DFT results

At the r2SCAN meta-GGA level, the CuPtPd(001) surface in I4mm shows a surface formation energy of 1.88 J/m^2. At the r2SCAN+rVV10 level, the TlZr2C(10-11) surface in P63/mmc shows a surface formation energy of 2.15 J/m^2. According to DFT (PBE), the (001) surface of CsPt4Zn2 in P4/mmm (another cut) has a surface formation energy of 0.59 J/m^2. According to r2SCAN meta-GGA, the hcp Ag(10-11) surface in P63/mmc has a surface formation energy of 0.97 J/m^2. Experiment gives Ag (Fm-3m) a mean surface energy of 1.14 J/m² (crystal-vapour). According to DFT (PBE), the PtGe2(010) surface in Pnnm has a surface formation energy of 1.02 J/m^2. According to r2SCAN+rVV10, the SnZn2S4(101) surface in I-42m has a surface formation energy of 0.51 J/m^2. At the r2SCAN meta-GGA level, the Hf4NaP5(001) surface in C2/m shows a surface formation energy of 0.85 J/m^2. According to r2SCAN+rVV10, the Th2N2Te(001) surface in I4/mmm (another cut) (remark: may be polar) has a surface formation energy of 1.75 J/m^2.